Simulation summary

- WRh₃ intermetallic (space group P6₃/mmc, hexagonal), (0001) slab, 10.8 Å thick film: DFT (LDA) density of states within about 0.2 eV of the Fermi level 1.025 states/eV per atom
- L12 PtFe₃(111) surface, 4.3 Å thick film: DFT (PBE) net magnetic moment 2.31 μB per atom
- InGa₂P₃ (indium gallium phosphide) (space group P3m1, trigonal), (112̄0) slab, 7.9 Å thick film: PET-OMat-S (machine-learned potential) surface energy 0.62 J/m²
- InGaAlN3 (space group P21): HSE06@PBE calculated smallest direct gap 2.887 eV